Simulation summary

With PET-MAD-S 1.6 (machine-learned potential), we obtain for Zr₂Sn (001) (Pnma) (film thickness 4.6 Å) a surface energy of 1.70 J/m^2. Calculations on Co₂CuSn₄ (101̄1) (R3̄m) (film thickness 3.5 Å) with MACE-MPA-0 (machine-learned potential) yield a surface energy of 0.76 J/m^2. Calculations on TaZn₃ (0001) (P6₃/mmc) (film thickness 11.1 Å) with DFT-PBEsol yield a surface energy of 2.02 J/m^2. Calculations on rock-salt gallium(II) telluride (110) (film thickness 8.2 Å) with DFT-HSE06 (remark: doubtful: it includes the strain energy of another functional's geometry) yield a surface energy of 0.27 J/m^2. With DFT (LDA), we obtain for Sc₄AsSe₄ (110) (I4/m) (film thickness 6.0 Å) (remark: doubtful: it includes the strain energy of another functional's geometry) a surface energy of 1.16 J/m^2. Experimentally, TiO2 (brookite, Pbca) has a mean surface energy of 1 J/m² (calorimetry). Calculations on brookite titania (010) (film thickness 9.2 Å) with SCAN (remark: doubtful: it includes the strain energy of another functional's geometry) yield a surface energy of 1.20 J/m^2. With DFT-PBEsol, we obtain for Cs₂BaCd₂O₄ (010) (C2/m) (film thickness 4.0 Å) a surface energy of 0.34 J/m^2. With r2SCAN+SOC, we obtain for Ti₂AgAl₃ (010) (Cmmm) (film thickness 18.6 Å) a surface energy of 1.98 J/m^2. With DFT-HSE06, we obtain for CsHgBrI₂ (010) (P2₁/m) (film thickness 6.7 Å) a surface energy of 0.03 J/m^2. With r2SCAN+D3(BJ), we obtain for SrMgAgSn₂ (100) (I4̄m2) (film thickness 13.8 Å) a surface energy of 0.99 J/m^2. Calculations on LaIrIn₄ (001) (Pmma) (film thickness 14.9 Å) with DFT-HSE06 (remark: doubtful: it includes the strain energy of another functional's geometry) yield a surface energy of 0.93 J/m^2. With BLYP, we obtain for Ir₂PdSi₂ (100) (P4/mbm) (film thickness 17.5 Å) (remark: doubtful: it includes the strain energy of another functional's geometry) a surface energy of 1.49 J/m^2. Calculations on LaRu₂SiAs (100) (I4mm) (film thickness 12.6 Å) with DFT-HSE06 (remark: doubtful: it includes the strain energy of another functional's geometry) yield a surface energy of 1.93 J/m^2. With r2SCAN+SOC, we obtain for Y₂SiS (100) (I4₁/amd) (film thickness 11.2 Å) a surface energy of 0.80 J/m^2. Calculations on BaAuSn (112̄0) (P6₃/mmc) (film thickness 4.7 Å) with rev-vdW-DF2 (remark: doubtful: it includes the strain energy of another functional's geometry) yield a surface energy of 0.66 J/m^2. With DFT-PBEsol, we obtain for the (100) surface of SrIn8 (I4/mmm) (19.6 Å film) (remark: doubtful: the cells may differ in a second way, such as a distortion that only some of them made, so their differences needn't come from the stated change) a surface energy of 0.48 J/m^2. Calculations on InGaAlAs₃ (112̄0) (P3m1) (film thickness 4.1 Å) with DFT-r2SCAN yield a surface energy of 0.54 J/m^2. Calculations on the (10-10) surface of Ca3IrAl3Si2 (P-62m) (11.8 Å film) with DFT-r2SCAN yield a surface energy of 1.09 J/m^2. With DFT-HSE06, we obtain for Ta₂RuAl₃ (101̄0) (P6₃/mmc) (film thickness 13.3 Å) (remark: doubtful: it includes the strain energy of another functional's geometry) a surface energy of 1.99 J/m^2. With DFT-r2SCAN, we obtain for SrNi₄Sn₂ (101) (I4/mcm) (film thickness 5.5 Å) a surface energy of 1.18 J/m^2. Calculations on Co₄ZnGa₃ (101̄0) (R3̄m) (film thickness 5.8 Å) with PET-OMat-S (machine-learned potential) yield a surface energy of 1.90 J/m^2. With r2SCAN+D3(BJ)-ATM, we obtain for Nb₅Mo₃ (110) (P4/mmm) (film thickness 6.8 Å) (remark: doubtful: it includes the strain energy of another functional's geometry) a surface energy of 2.93 J/m^2. With DFT-r2SCAN, we obtain for Sc₄FeZn₃ (110) (P4/mmm) (film thickness 4.5 Å) a surface energy of 1.43 J/m^2. Calculations on Pt₂AuZn₆ (010) (C2/m) (film thickness 3.8 Å) with DFT-PBEsol yield a surface energy of 1.29 J/m^2. With DFT-r2SCAN, we obtain for BaPtNiAl₅ (100) (Imm2) (film thickness 10.3 Å) a surface energy of 1.32 J/m^2. Calculations on BaCuSeF (100) (P4/nmm) (film thickness 4.2 Å) with DFT-HSE06 yield a surface energy of 0.48 J/m^2. With DFT-PBEsol, we obtain for Pb₂HgO₂Cl₂ (010) (C2/m) (film thickness 3.9 Å) a surface energy of 0.27 J/m^2. With MACE-MPA-0 (machine-learned potential), we obtain for ScZrRuFe (110) (F4̄3m) (film thickness 8.9 Å) a surface energy of 1.71 J/m^2. With DFT-r2SCAN, we obtain for CdSn₅Se₆ (010) (C2/m) (film thickness 12.5 Å) a surface energy of 0.20 J/m^2. With DFT-HSE06, we obtain for La₂Ag₂SiSn (112̄0) (P3m1) (film thickness 7.0 Å) (remark: doubtful: it includes the strain energy of another functional's geometry) a surface energy of 1.11 J/m^2. Calculations on Mg₄La₂PtAg (110) (Amm2) (film thickness 3.9 Å) with DFT-r2SCAN yield a surface energy of 0.89 J/m^2. With HSEsol, we obtain for NiAuSn₆ (110) (C2/m) (film thickness 9.9 Å) (remark: doubtful: it includes the strain energy of another functional's geometry) a surface energy of 0.65 J/m^2.